{"formula": "monoclinic Sc₆Ge₂PS₃", "sg": "C2/m", "xc": "DFT-r2SCAN", "volume per atom [A^3/atom]": 19.1}